DFT results

With DFT-HSE06, we obtain for Sn3SbTe2 (Pnma, No. 62) a theoretical band gap of 0.00 eV.